DFT results

HSE06 with spin–orbit coupling predicts that the Al0.375Ga0.625Sb/InAs heterojunction, strained to GaSb (001) has a conduction band lineup (InAs measured from Al0.375Ga0.625Sb) of -1.217 eV, a valence band lineup (Al0.375Ga0.625Sb measured from InAs) of 0.421 eV, a calculated band gap of Al0.375Ga0.625Sb of 1.058 eV and a calculated band gap of InAs of 0.263 eV.
r²SCAN+rVV10 gives I-4 Ni3P(110) on Imma BaAg2(121) an ideal work of separation (W_sep) of 1.80 J m⁻², a closest atomic contact across the interface of 2.46 Å and a contact potential difference of 2.28 eV.
r²SCAN+rVV10 predicts that a tetragonal Hf3Ge (100)/tetragonal WO3 (001) stack (remark: this method failed a lab check: work of separation) has an ideal work of separation (W_sep) of 3.77 J m⁻².
DFT-r2SCAN gives an YIn/AlGaN2 (0001) stack an interfacial energy γ of 0.11 J m⁻².